When Re substituting for Zn in spinel ZnGa2O4 (Fd-3m) (1 in 4) is calculated with r²SCAN+rVV10, the substitution energy is 7.37 eV. We ran DFT-HSE06 on ordered Al0.75In0.25P0.25As0.25Sb0.5 (Amm2) and found that its ΔH_f is -0.36 eV/atom. We ran DFT (LDA) on the (001) surface plane of Co4AgSe8 (F-43m) (14.9-Å-thick slab) (remark: doubtful: it includes the strain energy of another functional's geometry) and found that its specific surface energy is 0.51 J/m². When uranium oxysulphide (UOS) (P4/nmm) is calculated with optPBE-vdW, the largest single-site spin moment (m_max) is 1.924 μB. In experiments on it, the ordered moment is 1.9 μB (for U, neutron diffraction). We ran DFT-HSE06 on the (11-20) surface plane of CaAl2Si2-type BaMg2As2 (P-3m1) (11.2-Å-thick slab) and found that its electron affinity χ is 2.66 eV. We ran rMS-RPBEl on the (110) surface plane of TiW2Mn (F-43m) (4.3-Å-thick slab) (remark: doubtful: it includes the strain energy of another functional's geometry) and found that its specific surface energy is 2.86 J/m². When the (100) surface plane of CaVAs2O8 (C2/m) (8.0-Å-thick slab) is calculated with DFT-PBEsol, the calculated band gap E_g is 0.37 eV. When MgCd4Zn3S8 (P3m1) is calculated with WC, the calculated maximum bandgap in the neighbourhood of the Fermi energy is 1.349 eV and the calculated gap between the highest occupied and lowest unoccupied levels is 1.349 eV.